crystal; space group; case; method; remark; result
HfTiO4; P21/c; +6.75% shear strain between [001] and [010]; PBEsol; -; hole mass (harmonic mean over directions) 2.948 m_e
rhombohedral Al2PAs; R3m; -; PBE; -; "hole mass (harmonic mean over directions) 0.277 m_e; shear modulus (Hill average) 43.33 GPa; Young's modulus (Hill average) 108.9 GPa; elastic constant C11 140.4 GPa; elastic constant C12 46.08 GPa"
trigonal WMo3S3Se5; P3m1; -; r2SCAN; -; hole mass (harmonic mean over directions) 1.049 m_e
rock-salt BaSe; Fm-3m; +1.2% uniaxial strain along [111]; RPBE; -; hole mass (harmonic mean over directions) 0.497 m_e
rhombohedral PbZnSSe; R3m; -; r2SCAN+SOC; -; hole mass (harmonic mean over directions) 0.587 m_e
monoclinic Cd5S4Se; Cm; biaxially strained by +2% in the (010) plane; r2SCAN; -; "hole mass (harmonic mean over directions) 0.344 m_e; energy relative to the unstrained cell 5.222 meV/atom; mean in-plane stress, positive in tension 1.750 GPa"
monoclinic Sn3Ge2SiN8; Pm; -1.5% strain applied along the [100] axis; PBE; doubtful; hole mass (harmonic mean over directions) 1.661 m_e
laurionite (HPbOCl); -; strained +6.75% in shear between [001] and [010]; rev-vdW-DF2; -; "hole mass (harmonic mean over directions) 1.496 m_e; energy relative to the unstrained cell 1.669 meV/atom; shear stress 0.506 GPa"
orthorhombic Sr2YInSe5; Cmc21; -; LDA; -; hole mass (harmonic mean over directions) 0.507 m_e
monoclinic GeSi5; P2/m; -; PBEsol; -; hole mass (harmonic mean over directions) 0.201 m_e
trigonal HgMgS2; P3m1; -; PBEsol; -; "hole mass (harmonic mean over directions) 0.300 m_e; shear modulus (Hill average) 16.12 GPa; Young's modulus (Hill average) 44.29 GPa; elastic constant C11 82.80 GPa; elastic constant C12 51.69 GPa"
InI; Cmcm; -; r2SCAN+D3(BJ); -; hole mass (harmonic mean over directions) 0.273 m_e
orthorhombic BrF3; Cmc21; +2% strain applied along the [001] axis; LDA; -; hole mass (harmonic mean over directions) 1.925 m_e
monoclinic ZnSnO3; C2/m; -2% strain applied along the [010] axis; PBE; doubtful; hole mass (harmonic mean over directions) 2.902 m_e
monoclinic GaAlB2N4; Cm; biaxially strained by -3% in the (100) plane; r2SCAN+D3(BJ); -; "hole mass (harmonic mean over directions) 0.740 m_e; energy relative to the unstrained cell 30.82 meV/atom; mean in-plane stress, positive in tension -20.65 GPa"
TiSiC2; P63mc; -; r2SCAN; -; hole mass (harmonic mean over directions) 0.707 m_e
tetragonal TeCl2; P42/mnm; -; r2SCAN+D3(BJ); doubtful; hole mass (harmonic mean over directions) 1.914 m_e
FeC2N2Te2; C2/m; -; r2SCAN+rVV10; -; hole mass (harmonic mean over directions) 2.070 m_e
trigonal Mg4SSe2Te; P3m1; -; PBE; -; "hole mass (harmonic mean over directions) 0.501 m_e; shear modulus (Hill average) 15.11 GPa; Young's modulus (Hill average) 40.62 GPa; elastic constant C11 65.75 GPa; elastic constant C12 34.90 GPa"
orthorhombic Sn2SSe; Pmn21; +1% strain applied along the [001] axis; r2SCAN; -; hole mass (harmonic mean over directions) 0.258 m_e
orthorhombic La2Ti2O7; Cmc21; biaxially strained by -2.25% in the (001) plane; PBE+U; -; hole mass (harmonic mean over directions) 2.805 m_e
monoclinic RuO4; C2/c; biaxially strained by -0.75% in the (100) plane; r2SCAN; doubtful; hole mass (harmonic mean over directions) 2.413 m_e
calcite CaCO3; R-3c; -; LDA; -; hole mass (harmonic mean over directions) 2.249 m_e
MgCdZn2O4; Pm; -; vdW-DF-C09; -; hole mass (harmonic mean over directions) 0.519 m_e
rhombohedral BaSr3F8; R-3m; +1% (0001) biaxial strain, out-of-plane dimension fixed; PBEsol; doubtful; hole mass (harmonic mean over directions) 2.886 m_e
orthorhombic Ge3SiO8; Cmmm; biaxially strained by +1% in the (100) plane; PBE; -; "hole mass (harmonic mean over directions) 1.359 m_e; energy relative to the unstrained cell 3.164 meV/atom; mean in-plane stress, positive in tension 5.834 GPa"
cubic Na2WO4; -; -1.5% strain applied along the [111] axis; LDA; -; hole mass (harmonic mean over directions) 4.118 m_e
trigonal YScInN3; P3m1; -2% strain applied along the [0001] axis; LDA; -; hole mass (harmonic mean over directions) 0.562 m_e
tetragonal Ba3ZrHf2O9; P4/mmm; +1.5% strain applied along the [001] axis; LDA; doubtful; hole mass (harmonic mean over directions) 1.206 m_e
rhombohedral YSc2Ga2N5; R3m; -; r2SCAN; -; hole mass (harmonic mean over directions) 0.664 m_e
rhombohedral InGa2P3; R3; pressurized to 1.5 GPa; revPBE; -; hole mass (harmonic mean over directions) 0.202 m_e
trigonal W4Se5Te3; P3m1; -; LDA; -; hole mass (harmonic mean over directions) 0.988 m_e